| Formula | Symmetry | Functional | Result | measured |
|---|---|---|---|---|
| tetragonal KNiO₂ | P4₁2₁2 | r2SCAN+U | mass density 3.54 g/cc | - |
| monoclinic NaMnTe₂ | Pc | r²SCAN | mass density 4.48 g/cc; energy relative to competing phases 160 meV per atom; atomisation energy per atom 2.80 eV per atom; DOS at the Fermi level 0.18 per eV per atom | NaMnTe2 (P3m1): density = 4.068 g/cm³ (single crystal, X-ray density, single-crystal X-ray diffraction) |